First-principles data

Within SevenNet-0 (machine-learned potential), Mg3N2O8 (P21/c) is found to have a cell volume per atom of 11.1 Å3/atom. ZnHgS2 (P-4m2) was studied in PBE (remark: without LO-TO splitting), where its highest optical phonon frequency at Γ equals 292 cm-1. Within PBEsol, α-Ti is found to have an a-axis lattice constant of 2.902 angstrom, a lattice parameter c of 4.586 angstrom, a density ρ of 4.753 g/cm3, an average nearest-neighbor distance of 2.840 angstrom and a d_min(Ti–any atom) of 2.840 angstrom. In experiments on it, a = 2.95 Å (α, hexagonal) and the density is 4.5 g/cm³ (α, hexagonal). MoNb4N5 (R-3m) (under 10 GPa pressure) was studied in PBEsol, where its cell volume per atom equals 10.1 Å3/atom. Within PBEsol, Rb4PCl (P-6m2) is found to have a formation energy of -0.70 eV per atom. A 2D sheet of PtSnZr2S8 (constrained to the Zr2SnPtSe8 lattice) was studied in LDA, where its average nearest-neighbor distance equals 2.455 angstrom, its out-of-plane distance between the outermost atoms equals 2.839 angstrom and its mean bond length between the S site and its 3 nearest neighbours equals 2.529 angstrom. Within MACE-MPA-0 (machine-learned potential), Ni2CuAl2 (P3m1) is found to have a lowest zone-center optical phonon frequency (negative if imaginary) of 130.0 cm-1. Within r2SCAN, In4Cu7Co (P-3m1) is found to have a density ρ of 9.157 g/cm3, an average nearest-neighbor distance of 2.623 angstrom, an a-axis lattice constant of 4.305 angstrom, a lattice parameter c of 10.88 angstrom and a mean bond length between the Co site and its 8 nearest neighbours of 2.675 angstrom. InGaN2 (P3m1) (+2.4% uniaxial strain along [1-100]) was studied in GFN1-xTB (tight binding), where its energy difference ΔE with respect to the unstrained lattice equals 2.728 meV atom⁻¹ and its axial stress under uniaxial loading (tensile positive) equals 2.442 GPa. AuPt3 (Pm-3m) was studied in EAM (force field), where its cell volume per atom equals 15.5 Å3/atom. Within PBE, AlVSe4 (I-4) (+2.4% biaxial strain in the (001) plane) is found to have a calculated minimum direct band gap of 0.798 eV. Mg2SiO4 (P-3m1) (P-3m1 starting geometry) was studied in r2SCAN, where its density ρ equals 3.219 g/cm3, its average nearest-neighbor distance equals 1.767 angstrom, its a-axis lattice constant equals 5.925 angstrom, its lattice parameter c equals 4.774 angstrom and its d_min(Mg–any atom) equals 2.043 angstrom. Experimentally, Mg2SiO4 (orthorhombic, Pnma) has a density of 3.21 g/cm³ (298 K). Mg5CdTe6 (C2) was studied in LDA, where its average first-shell bond length around the Mg site equals 2.910 angstrom. Sn2ZrPb3O9 (P4mm) was studied in rev-vdW-DF2, where its formation energy equals -1.94 eV per atom. Within optB88-vdW, Cu2ZnGeTe4 (I-42m) (+1.6% biaxial strain in the (001) plane) (remark: doubtful) is found to have a DOS within ~0.2 eV of E_F of 0.082 states/eV per atom. Within PBEsol, VWHf2O8 (Cmmm) ((100) biaxial strain, ε_∥ = +2%, ε_⊥ = 0) is found to have a DOS within ~0.4 eV of E_F of 0.497 states/eV per atom, a spin polarization around the Fermi energy of 58.68 %, a maximum site-projected spin moment of 1.770 Bohr magnetons, an energy difference ΔE with respect to the unstrained lattice of 15.08 meV atom⁻¹ and a mean in-plane normal stress in the tension-positive convention of 9.837 GPa. Within revPBE, TiCsICl2 (P4/mmm) is found to have a magnetization M of 0.40 μB per atom. Within GW (G₀W₀@LDA), 2H-WSe2 (P63/mmc) (+0.5% biaxial strain in the (0001) plane) (remark: doubtful) is found to have a calculated energy gap of 1.48 eV. In the lab, unstrained WSe2 (layer-type, P63/mmc) shows a band gap of 1.2 eV. Al2Ca (I4/mmm) (constrained to the CaMg2 lattice) was studied in LAK, where its calculated energy gap equals 0.00 eV. Within SevenNet-0 (machine-learned potential), Pb3GeSn2 (I-4m2) (at 3 GPa) is found to have a cell volume per atom of 35.9 Å3/atom. A 2D sheet of GeP (-1.2% in-plane biaxial strain) was studied in GLLB-SC (remark: doubtful), where its electron band mass equals 0.29 m₀. TiZrLi4Si2O10 (P4mm) (ε_biax = -1.2% in the (001) plane) was studied in PET-OMat-S (machine-learned potential), where its energy difference ΔE with respect to the unstrained lattice equals 1.817 meV atom⁻¹ and its mean in-plane normal stress in the tension-positive convention equals -2.272 GPa. Within EAM (force field), Ni3Fe2 (R-3m) is found to have a G_VRH of 73.19 GPa, a polycrystalline Young's modulus (Hill) of 194.3 GPa, a ν_H of 0.327, a longitudinal acoustic velocity (polycrystalline average) of 5.700 km s⁻¹, a S-wave velocity of the polycrystalline material of 2.889 km s⁻¹ and a Debye temperature from elastic wave velocities of 434.9 K. InGaAsSb (P3m1) (-1.2% biaxial strain in the (0001) plane) was studied in PBE, where its relative change in the (0001) interplanar spacing equals 0.560 %. PtAl (R-3m) was studied in PET-OMat-S (machine-learned potential), where its formation energy equals -0.77 eV per atom. In the lab, PtAl (P213) shows a formation enthalpy of -1.04 eV/atom (298 K). InScO3 (R3c) (ε_biax = -0.75% in the (10-10) plane) was studied in PBE, where its orientationally averaged effective hole mass (harmonic average) equals 1.927 m₀. GaLiF4 (R-3m) (constrained to the LiInF4 lattice) was studied in HSE06@PBE, where its calculated minimum direct band gap equals 6.150 eV. Ga2InAlO6 (P-3m1) (ε_biax = -0.5% in the (0001) plane) was studied in PBEsol+D3 (remark: doubtful), where its orientationally averaged effective hole mass (harmonic average) equals 1.629 m₀. Within r2SCAN, ordered Ge0.5Sn0.5N (R-3m) (under 7.5 GPa pressure) is found to have a (V − V_0)/V_0 of -4.265 %. Within SevenNet-0 (machine-learned potential), GaAuSSe (I2_12_12_1) (remark: doubtful: it relaxed to a cell whose proportions differ from the given one's by over 8%) is found to have a bulk modulus B of 53 GPa. Within PET-MAD-S 1.6 (machine-learned potential), LuAlO3 (R3c) (+0.8% biaxial strain in the (0001) plane) is found to have a cell volume per atom of 10.1 Å3/atom. Within PBEsol, ScP2S4I (P4/mmm) (under 1.5 GPa pressure) is found to have a cell volume per atom of 23.4 Å3/atom.